Simulation summary

formula	case	method	remark	result
tetragonal SnO2 (P42/mnm) with 4.17% of the Sn atoms replaced by W (1.1×10²¹ cm⁻³)	periodic dopants in charge state q = 0, undoped lattice parameters from r2SCAN, w/o SOC	LAK on r²SCAN geometries	the same calculation in HSE06 missed its lab check; dopant states pin the Fermi level, so the carrier count is an estimate	E_F relative to the VB edge 3.180 eV; increase in the optical gap ΔE_g,opt 1.120 eV; optical (conductivity) effective mass of electrons 0.370 m_0; ω_p (unscreened) 1.54 eV
Te-substituted 3C-SiC (F-43m) at a doping level of 3.0×10²¹ atoms/cm³ (6.25% of Si lattice positions)	periodic dopants in charge state q = 0, undoped lattice parameters from r2SCAN, w/o SOC	r²SCAN	the same calculation in HSE06 missed its lab check; the Fermi level is uncertain	E_F relative to the VB edge 2.894 eV
3C-SiC (F-43m) with Sb on 1.56% of the Si sites (7.6×10²⁰ cm⁻³)	periodic array of neutral dopants, at the undoped r2SCAN lattice, no spin-orbit coupling	TASK on r²SCAN geometries	the same calculation in HSE06 missed its lab check	E_F relative to the VB edge 2.406 eV; optical (conductivity) effective mass of electrons 0.323 m_0; ω_p (unscreened) 1.80 eV